Simulation summary

gaseous GeMe3(Me-amd), name: (N,N'-dimethylacetamidinato)trimethylgermane / binary-encounter-Bethe (BEB) theory on Hartree-Fock orbitals with an ωB97M-V threshold (remark: not checked against measurements) / electron-impact TICS at 8 eV 0.0931 Å² / electron-impact TICS at 10 eV 0.523 Å² / electron-impact TICS at 12 eV 1.34 Å² / electron-impact TICS at 15 eV 3.34 Å² / electron-impact TICS at 20 eV 9.10 Å² / electron-impact TICS at 30 eV 17.7 Å²
2H-AlN, Br_N, charge state +2, free-carrier scattering neglected, defect concentration 1 × 10²⁰ cm⁻³, directionally averaged / HSE06 (partly with r²SCAN force constants) + T-matrix and Boltzmann transport (remark: the same calculation in r2SCAN missed its lab check on dopants that give free carriers; the defect's scattering is probably a little low) / lattice thermal conductivity suppression (1 − κ_L/κ_L,0) at 300 K 63 % / increase in thermal resistivity at 300 K 5.1 m K/kW
gas-phase dissociative electron attachment e⁻ + GaMe(OAc) → Ga(OAc) + CH3⁻ / ωB97M-V//ωB97X-D3(BJ) (remark: not checked against measurements) / thermochemical threshold E_th(0 K) 0.96 eV
substitutional Al on the Ti site 4.2 Å below the Si-terminated C49-TiSi2(021) surface, axes a < c < b / r²SCAN+rVV10 on rescaled rev-vdW-DF2 geometries (remark: the same calculation in rev-vdW-DF2 missed its lab check on pure metals; the real surface would probably be partly covered by its own adatoms) / formation energy of substitutional Al on the Ti site (referenced to the elemental solids) 3.70 eV
elementary step AlHBr* + * → AlBr* + H* on W(110) / r²SCAN+rVV10//rev-vdW-DF2 (remark: the same calculation in rev-vdW-DF2 missed its lab check) / forward activation barrier from the adsorbed reactant 0.33 eV
amorphous oxide with a metal composition of In:Ga:Zn = 4:1:1, In atom (neighbours O at 2.06, 2.06, 2.16 and 2.20 Å; H at 2.05 Å; nearest metal Ga at 3.23 Å; 2.05 Å from the defect) at an O vacancy holding two H (charge 0; as two H on metals; the missing O was bonded to 4 In; nearest metals In at 2.2 Å, In at 2.2 Å, In at 2.2 Å, In at 2.3 Å and In at 3.7 Å) / LAK on r²SCAN geometries (remark: such values missed their lab check, which had only other elements; a learned potential made the glass; includes a lasting rearrangement of the glass) / C_Q (e²qQ/h) of ¹¹⁵In 207 MHz / quadrupolar asymmetry parameter η_Q 0.81
a-InGaO (In:Ga = 3:1), O atom (bonded to 3 In; 2.55 Å from the defect) at interstitial H (charge -1; as a hydroxyl; nearest metals In at 2.4 Å, In at 2.5 Å, In at 2.6 Å, Ga at 2.9 Å and In at 2.9 Å) / HSE06 on r²SCAN geometries (remark: such values missed their lab check; a learned potential made the glass; it may ionize in a larger cell; metals trap two of the electrons, and in HSE06 such forms are almost never as stable as charge +1) / ¹⁷O quadrupolar coupling constant C_Q 5.62 MHz
rock-salt MgO supercell with 4 of its 16 Mg atoms replaced by Be, one quasi-random cell, (111) film at -2% biaxial strain, space group P1, pseudocubic axes a ≤ b ≤ c, single domain at 0 K and fixed strain / r²SCAN+rVV10 with PBEsol's Born charges and ε∞ (remark: this method missed its lab check; for one orientation of the dopants; r2SCAN+rVV10 misses the rise in permittivity seen in real (Be,Mg)O films) / smallest principal value of the zero-frequency dielectric tensor 8.35 / intermediate principal static dielectric constant 9.95 / largest principal zero-frequency dielectric constant 10.1
CH3NH2* → CH3* + NH2* on Ru(10-11) / rev-vdW-DF2 / d_TS(C-N), breaking bond 1.92 Å / ν_imag of the transition state (magnitude, slab frozen) 717 cm^-1 / Q_ads^TS (Bader, net) -0.06 e / zero-point vibrational energy correction to the forward reaction barrier -0.14 eV
tetragonal (P42/nmc) HfO2 with La on 3.12% of the cation sites, Gd on 3.12% of the cation sites and compensating vacancies on 1.56% of the O sites, stress-free, one quasi-random Hf30LaGdO63 cell / HSE06 (remark: not checked against measurements; the tetragonal cell is distorted, and is tetragonal only on average) / shortest axis of the pseudocubic unit cell 5.104 Å / intermediate pseudocubic lattice parameter 5.108 Å / longest edge of the pseudocubic cell 5.192 Å
gas-phase dissociative ionization e⁻ + Nb(OMe)2 → Nb(OMe) + OCH3⁺ (rearranged) + 2 e⁻ / CCSD(T)//ωB97X-D3(BJ) (remark: not checked against measurements) / thermochemical threshold E_th(0 K) 12.54 eV
Si2N2O (Cmc21), vacancy of N, charge +2, spin 1/2, about C1 symmetry, nucleus: N with 3 Si at 1.68 to 1.75 Å, 3.21 Å from the atom with the most spin / HSE06 (remark: this charge is never the stable one) / smallest-magnitude principal value of the ¹⁴N hyperfine tensor 5.87 MHz / intermediate-magnitude principal value of the ¹⁴N hyperfine tensor 6.00 MHz / A(¹⁴N) principal value (largest in magnitude) 21.0 MHz / core contribution to A_iso(¹⁴N) -4.79 MHz